First-principles data

formula	case	method	remark	average bond length for the stretching mode [angstrom]	bond-parallel Cartesian force constant k∥ between the two bonded atoms [eV/Å²]
SiO2(101) (α-cristobalite, 4.9 single silanols/nm²)	band of the C-H stretch of CH bonded to two C and O (2 modes per cell) at the reacting site after the step O-SiMe3* + [AlMe2(OiPr)]2 → O-Al2Me3(OiPr)2* + SiMe4 (earlier: SiMe3(NMe2) binds at O-H and loses NMe2 as HNMe2), 1.6 nm² cell	r²SCAN+rVV10	the product may have lower forms	1.097	28.7